First-principles data

LC-ωPBE-D3(BJ)/SMD//B3LYP-D4 gives aqueous Si-N acid hydrolysis of Si(NH₂)₂F-NHSiH₃ (SiN cluster model) with H₃O⁺ (3 extra explicit H2O, [etchant] = 1 M, associative pathway) (remark: this method missed its lab check; probably overstates the barrier, as another protonated group would leave first; ωB97M-V's Si-N barriers are far below those from measured etch rates) a Gibbs energy barrier at 25 °C (largest rise from the reactants or any minimum reached first) of 31.5 kJ/mol and a log10 of the Eyring rate per bond in s⁻¹ (25 °C, 1 mol/L of etchant) of 7.3.
DLPNO-CCSD(T)/CBS//B3LYP-D4 plus ωB97M-V/SMD solvation predicts that the neutral hydrolysis of the Si-O bond in the silicon oxynitride cluster model Si(NH₂)₃-OSiH₃ in water (pure water, 3 explicit water molecules added, via the associative pathway) (remark: this method missed its lab check; probably overstates the barrier, as another protonated group would leave first) has a Gibbs energy barrier at 25 °C (largest rise from the reactants or any minimum reached first, even off the path) of 81.8 kJ/mol and a log10 of the Eyring rate per bond in s⁻¹ (25 °C, in pure water) of -1.5.
LC-ωPBE-D3(BJ)/SMD//B3LYP-D4 predicts that the aqueous oxidation of the Si-Si bond of Si(OSiH3)(SiH3)(OH)-SiH3 (a cluster model of silicon with oxygen) by peracetic acid (reactants plus 3 explicit H2O, etchant conc. 1 M, multistep oxidative route) (remark: this method missed its lab check) has a Gibbs energy barrier at 25 °C (largest rise from the reactants or any minimum reached first) of 96.8 kJ/mol and a log10 of the Eyring rate per bond in s⁻¹ (25 °C, 1 mol/L of etchant) of -4.2.
LC-ωPBE-D3(BJ)/SMD//B3LYP-D4 gives the aqueous cleavage of the Si-H bond of Si(SiH3)(PH2)(OH)-H (a cluster model of silicon with phosphorus) by HF2⁻ (3 extra explicit H2O, [etchant] = 1 M, associative pathway) (remark: this method missed its lab check) a Gibbs energy barrier at 25 °C (largest rise from the reactants or any minimum reached first) of 65.1 kJ/mol and a log10 of the Eyring rate per bond in s⁻¹ (25 °C, 1 mol/L of etchant) of 1.4.
LC-ωPBE-D3(BJ)/SMD//B3LYP-D4 predicts that the aqueous oxidation of the Si-H bond of Si(SiH3)2(OH)-H (a cluster model of silicon) by H2O2 (3 further explicit waters, etchant at 1 mol/L, multistep oxidation) (remark: this method missed its lab check) has a Gibbs energy barrier at 25 °C (largest rise from the reactants or any minimum reached first) of 150.3 kJ/mol and a log10 of the Eyring rate per bond in s⁻¹ (25 °C, 1 mol/L of etchant) of -13.5.
r2SCAN-D4/SMD//B3LYP-D4 gives the aqueous cleavage of the Si-O bond of Si(CH2NH2)(OH)2-OSiH3 (a cluster model of a low-k film or a silane's monolayer) by water (pure water, 3 explicit water molecules added, via the associative pathway) (remark: this method missed its lab check) a Gibbs energy barrier at 25 °C (largest rise from the reactants or any minimum reached first) of 52.5 kJ/mol and a log10 of the Eyring rate per bond in s⁻¹ (25 °C, in pure water) of 3.6.
ωB97M-V/SMD//B3LYP-D4 gives the aqueous cleavage of the Si-O bond of Si(OH)3-OH by water (helped by H3PO4) (3 extra explicit H2O, [etchant] = 1 M, associative pathway) (remark: this method missed its lab check) a Gibbs energy barrier at 25 °C (largest rise from the reactants or any minimum reached first) of 78.7 kJ/mol, a log10 of the Eyring rate per bond in s⁻¹ (25 °C, 1 mol/L of etchant) of -1.0 and a log10 of the second-order Eyring rate constant per bond in L mol⁻¹ s⁻¹ (25 °C, dilute limit) of -1.0.
PBE0-D3(BJ)/SMD//B3LYP-D4 predicts that Ti–N bond cleavage in Ti(OH)₃-NH₂ (a cluster model of an oxidized titanium nitride surface) by H₃PO₄ in aqueous solution (1 M etchant, 3 more waters treated explicitly, bond from the metal to the incoming group forms first) (remark: this method missed its lab check; the metal has fewer neighbors than in many solids, so may react far more easily than its film; the metal may hold too few waters; ωB97M-V's barriers on metals are below measured ones) has a Gibbs energy barrier at 25 °C (largest rise from the reactants or any minimum reached first) of 42.9 kJ/mol and a log10 of the Eyring rate per bond in s⁻¹ (25 °C, 1 mol/L of etchant) of 5.3.
LC-ωPBE-D3(BJ)/SMD//B3LYP-D4 predicts that aqueous In-P scission with HF as the etching species (In(OH)₂(H₂O)-PH₂ cluster for InP) (explicit solvation by 3 extra H2O, etchant conc. 1 M, alternate mechanism to the lowest found, via initial addition of the new ligand to the metal) (remark: this method missed its lab check; the metal has fewer neighbors than in many solids, so may react far more easily than its film; the metal may hold too few waters; ωB97M-V's barriers on metals are below measured ones) has a Gibbs energy barrier at 25 °C (largest rise from the reactants or any minimum reached first) of 77.3 kJ/mol.
ωB97M-V/C-PCM//B3LYP-D4 gives aqueous Sc-N scission with HCl as the etching species (Sc(OH)₂(H₂O)-NHSc(OH)₂(H₂O) cluster for ScN) (pathway with the new ligand coordinating to the metal first, 3 additional explicit waters, preformed etchant complex at 1 mol/L) (remark: this method missed its lab check; the metal has fewer neighbors than in many solids, so may react far more easily than its film; the metal may hold too few waters; ωB97M-V's barriers on metals are below measured ones; forms with a further bridge, which can be much lower, were left out) a Gibbs energy barrier at 25 °C (largest rise from the reactants or any minimum reached first) of 70.8 kJ/mol and a log10 of the Eyring rate per bond in s⁻¹ (25 °C, 1 mol/L of preassociated etchant) of 0.4.
PBE0-D3(BJ)/SMD//B3LYP-D4 predicts that Si–N bond scission by NH₄⁺/HF₂⁻ in water for the Si(NH₂)₃-N(SiH₃)₂ cluster model of silicon nitride (reactants plus 3 explicit H2O, preformed etchant complex conc. 1 M, associative mechanism) (remark: this method missed its lab check; probably overstates the barrier, as another protonated group would leave first; a lower path may exist; ωB97M-V's Si-N barriers are far below those from measured etch rates) has a Gibbs energy barrier at 25 °C (largest rise from the reactants or any minimum reached first, even off the path) of 96.0 kJ/mol and a log10 of the Eyring rate per bond in s⁻¹ (25 °C, 1 mol/L of preassociated etchant) of -4.0.
LC-ωPBE-D3(BJ)/SMD//B3LYP-D4 predicts that Ge–H bond scission by HF₂⁻(aq) in the GeH₂(GeH₃)-H cluster model of germanium (reactants plus 3 explicit H2O, etchant conc. 1 M, direct non-adduct route) (remark: this method missed its lab check; ωB97M-V's barriers for Ge and SiGe are far above those from measured etch rates) has a Gibbs energy barrier at 25 °C (largest rise from the reactants or any minimum reached first) of 138.5 kJ/mol and a log10 of the Eyring rate per bond in s⁻¹ (25 °C, 1 mol/L of etchant) of -11.5.
PBE0-D3(BJ)/SMD//B3LYP-D4 predicts that the aqueous cleavage of the Si-N bond of Si(NH2)2F-NHSiH3 (a cluster model of silicon nitride) by HO2⁻ (keeping its O-O bond) (3 extra explicit H2O, [etchant] = 1 M, associative pathway) (remark: this method missed its lab check; probably overstates the barrier, as another protonated group would leave first; ωB97M-V's Si-N barriers are far below those from measured etch rates) has a Gibbs energy barrier at 25 °C (largest rise from the reactants or any minimum reached first, even off the path) of 44.8 kJ/mol and a log10 of the Eyring rate per bond in s⁻¹ (25 °C, 1 mol/L of etchant) of 5.0.
PBE0-D3(BJ)/SMD//B3LYP-D4 gives the aqueous cleavage of the B-O bond of BF2-OSi(OH)3 (a cluster model of borosilicate glass) by OH⁻ (3 further explicit waters, etchant at 1 mol/L, an alternative to the lowest path found, associative path) (remark: this method missed its lab check; rough, as a constrained structure stands in for a saddle) a Gibbs energy barrier at 25 °C (largest rise from the reactants or any minimum reached first) of 93.7 kJ/mol.
ωB97M-V/SMD//B3LYP-D4 predicts that the aqueous cleavage of the Ge-O bond of GeCl(OH)2-OGeH3 (a cluster model of GeO2) by F⁻ (3 further explicit waters, etchant at 1 mol/L, an alternative to the lowest path found, associative path) (remark: this method missed its lab check) has a Gibbs energy barrier at 25 °C (largest rise from the reactants or any minimum reached first) of 79.5 kJ/mol.
PBE0-D3(BJ)/SMD//B3LYP-D4 predicts that the aqueous cleavage of the Si-C bond of Si(CH3)2(OH)-CH3 (a cluster model of a low-k organosilicate) by HF2⁻ (3 further explicit waters, etchant at 1 mol/L, direct path with no adduct) (remark: this method missed its lab check; B3LYP-D4 and ωB97M-V disagree, so the saddle may be misplaced) has a Gibbs energy barrier at 25 °C (largest rise from the reactants or any minimum reached first) of 170.0 kJ/mol and a log10 of the Eyring rate per bond in s⁻¹ (25 °C, 1 mol/L of etchant) of -17.0.
r2SCAN-D4/SMD//B3LYP-D4 gives aqueous Ge-O scission with H₃PO₄ as the etching species (Ge(OH)₃-OSi(OH)₃ cluster for SiGe oxide) (3 extra explicit H2O, [etchant] = 1 M, associative pathway) (remark: this method missed its lab check) a Gibbs energy barrier at 25 °C (largest rise from the reactants or any minimum reached first) of 40.0 kJ/mol and a log10 of the Eyring rate per bond in s⁻¹ (25 °C, 1 mol/L of etchant) of 5.8.
r2SCAN-D4/SMD//B3LYP-D4 predicts that Sn–N bond cleavage in Sn(OH)₃-NHSn(OH)₃ (a cluster model of an oxidized tin nitride surface) by HF₂⁻ in aqueous solution (1 M etchant, 3 more waters treated explicitly, bond from the metal to the incoming group forms first) (remark: this method missed its lab check; the metal has fewer neighbors than in many solids, so may react far more easily than its film; the metal may hold too few waters; ωB97M-V's barriers on metals are below measured ones; forms with a further bridge, which can be much lower, were left out) has a Gibbs energy barrier at 25 °C (largest rise from the reactants or any minimum reached first) of 60.7 kJ/mol and a log10 of the Eyring rate per bond in s⁻¹ (25 °C, 1 mol/L of etchant) of 2.2.
ωB97M-V/SMD//B3LYP-D4 gives the oxidation of the Si-H bond in the SiGe cluster model Si(GeH₃)₃-H by aqueous peracetic acid (oxidation in a single elementary step, 1 molar etchant, 3 more waters included explicitly) (remark: this method missed its lab check; B3LYP-D4 and ωB97M-V disagree, so the saddle may be misplaced; probably too high, as this functional overestimates saddles with a long O-O bond) a Gibbs energy barrier at 25 °C (largest rise from the reactants or any minimum reached first) of 141.2 kJ/mol, a log10 of the Eyring rate per bond in s⁻¹ (25 °C, 1 mol/L of etchant) of -11.9 and a log10 of the second-order Eyring rate constant per bond in L mol⁻¹ s⁻¹ (25 °C, dilute limit) of -11.9.
DLPNO-CCSD(T)/CBS//B3LYP-D4 plus ωB97M-V/SMD solvation predicts that the reaction of Si(OH)₂F–OSiH₃ (model compound for SiO₂) with HF and the H₃O⁺ ion that cleaves the Si–O linkage in water (reactants plus 3 explicit H2O, preformed etchant complex conc. 1 M, associative mechanism) (remark: this method missed its lab check) has a Gibbs energy barrier at 25 °C (largest rise from the reactants or any minimum reached first) of 60.2 kJ/mol and a log10 of the Eyring rate per bond in s⁻¹ (25 °C, 1 mol/L of preassociated etchant) of 2.2.
ωB97M-V/SMD//B3LYP-D4 predicts that the aqueous cleavage of the Si-O bond of SiH(OSiH3)2-OSiH3 (a cluster model of hydrogen silsesquioxane) by water (helped by H3PO4) (3 further explicit waters, etchant at 1 mol/L, associative path) (remark: this method missed its lab check) has a Gibbs energy barrier at 25 °C (largest rise from the reactants or any minimum reached first) of 81.1 kJ/mol, a log10 of the Eyring rate per bond in s⁻¹ (25 °C, 1 mol/L of etchant) of -1.4 and a log10 of the second-order Eyring rate constant per bond in L mol⁻¹ s⁻¹ (25 °C, dilute limit) of -1.4.
PBE0-D3(BJ)/SMD//B3LYP-D4 gives Si-O bond breaking by H₂PO₄⁻(aq) in SiO₂ modeled as a Si(OSiH₃)₂(OH)-OSiH₃ cluster (3 extra explicit H2O, [etchant] = 1 M, associative pathway) (remark: this method missed its lab check) a Gibbs energy barrier at 25 °C (largest rise from the reactants or any minimum reached first) of 55.9 kJ/mol and a log10 of the Eyring rate per bond in s⁻¹ (25 °C, 1 mol/L of etchant) of 3.0.
ωB97M-V/SMD//B3LYP-D4 gives the aqueous cleavage of the Si-N bond of SiF3-NHSiH3 (a cluster model of silicon nitride) by NH2O⁻ (3 further explicit waters, etchant at 1 mol/L, associative path) (remark: this method missed its lab check; ωB97M-V's Si-N barriers are far below those from measured etch rates) a Gibbs energy barrier at 25 °C (largest rise from the reactants or any minimum reached first) of 37.6 kJ/mol and a log10 of the Eyring rate per bond in s⁻¹ (25 °C, 1 mol/L of etchant) of 6.2.
r2SCAN-D4/SMD//B3LYP-D4 gives the aqueous cleavage of the Si-O bond of Si(OH)2-O in the ring Si(OH)2O(SiH2O)4 (a cluster model of SiO2) by OH⁻ (3 extra explicit H2O, [etchant] = 1 M, associative pathway) (remark: this method missed its lab check) a Gibbs energy barrier at 25 °C (largest rise from the reactants or any minimum reached first) of 61.9 kJ/mol and a log10 of the Eyring rate per bond in s⁻¹ (25 °C, 1 mol/L of etchant) of 2.0.
PBE0-D3(BJ)/SMD//B3LYP-D4 predicts that HF₂⁻-induced Si–H bond rupture in Si(SiH₃)(OH)₂-H (a molecular model of silicon) in aqueous media (3 extra explicit H2O, [etchant] = 1 M, associative pathway) (remark: this method missed its lab check) has a Gibbs energy barrier at 25 °C (largest rise from the reactants or any minimum reached first) of 50.0 kJ/mol and a log10 of the Eyring rate per bond in s⁻¹ (25 °C, 1 mol/L of etchant) of 4.0.
ωB97M-V/SMD//B3LYP-D4 gives Si–C bond oxidation by H₂O₂ in aqueous solution for the SiF₃-CH₃ cluster model of low-k organosilicate glass (reactants plus 3 explicit H2O, etchant conc. 1 M, multistep oxidative route) (remark: this method missed its lab check; probably too high, as this functional overestimates saddles with a long O-O bond) a Gibbs energy barrier at 25 °C (largest rise from the reactants or any minimum reached first) of 141.1 kJ/mol, a log10 of the Eyring rate per bond in s⁻¹ (25 °C, 1 mol/L of etchant) of -11.9 and a log10 of the second-order Eyring rate constant per bond in L mol⁻¹ s⁻¹ (25 °C, dilute limit) of -11.9.
r2SCAN-D4/SMD//B3LYP-D4 gives the breaking of the Si–Cl bond in SiCl₃-Cl by aqueous HF₂⁻ (microsolvated by 3 extra waters, 1 mol/L etchant, associative route, not the most favorable path found) (remark: this method missed its lab check) a Gibbs energy barrier at 25 °C (largest rise from the reactants or any minimum reached first) of 52.0 kJ/mol.
ωB97M-V/C-PCM//B3LYP-D4 predicts that the aqueous oxidation of the Ge-Ge bond of Ge(GeH3)3-GeH3 (a cluster model of germanium) by HO2⁻ (3 further explicit waters, etchant at 1 mol/L, an alternative to the lowest path found, one-step oxidation) (remark: this method missed its lab check; ωB97M-V's barriers for Ge and SiGe are far above those from measured etch rates) has a Gibbs energy barrier at 25 °C (largest rise from the reactants or any minimum reached first) of 110.9 kJ/mol.
LC-ωPBE-D3(BJ)/SMD//B3LYP-D4 predicts that the aqueous cleavage of the Si-Si bond of SiH(OH)-SiH2 in the ring SiH(OH)(SiH2)3 (a cluster model of amorphous silicon) by OH⁻ (3 extra explicit H2O, [etchant] = 1 M, associative pathway) (remark: this method missed its lab check) has a Gibbs energy barrier at 25 °C (largest rise from the reactants or any minimum reached first) of 50.9 kJ/mol and a log10 of the Eyring rate per bond in s⁻¹ (25 °C, 1 mol/L of etchant) of 3.9.
ωB97M-V/SMD//B3LYP-D4 predicts that Sc-O bond breaking by F⁻(aq) in Sc₂O₃ modeled as a Sc(OH)F(H₂O)-OSc(OH)₂(H₂O) cluster (explicit solvation by 3 extra H2O, etchant conc. 1 M, alternate mechanism to the lowest found, via initial addition of the new ligand to the metal) (remark: this method missed its lab check; the metal has fewer neighbors than in many solids, so may react far more easily than its film; the metal may hold too few waters; ωB97M-V's barriers on metals are below measured ones; forms with a further bridge, which can be much lower, were left out) has a Gibbs energy barrier at 25 °C (largest rise from the reactants or any minimum reached first) of 53.0 kJ/mol.
ωB97M-V/C-PCM//B3LYP-D4 predicts that Zr-O bond breaking by F⁻(aq) in ZrO₂ modeled as a Zr(OH)₃-OZr(OH)₃ cluster (explicit solvation by 3 extra H2O, etchant conc. 1 M, alternate mechanism to the lowest found, via initial addition of the new ligand to the metal) (remark: this method missed its lab check; the metal has fewer neighbors than in many solids, so may react far more easily than its film; the metal may hold too few waters; ωB97M-V's barriers on metals are below measured ones; forms with a further bridge, which can be much lower, were left out) has a Gibbs energy barrier at 25 °C (largest rise from the reactants or any minimum reached first) of 62.2 kJ/mol.
PBE0-D3(BJ)/SMD//B3LYP-D4 predicts that Ge–Si hydrolysis (cluster: GeH(SiH₃)(OH)-SiH₃, model for: SiGe, reagent and solvent: water) (3 additional explicit water molecules, pure water, direct pathway without an adduct, not the lowest path found) (remark: this method missed its lab check; rough, as a constrained structure stands in for a saddle; ωB97M-V's barriers for Ge and SiGe are far above those from measured etch rates) has a Gibbs energy barrier at 25 °C (largest rise from the reactants or any minimum reached first) of 163.3 kJ/mol.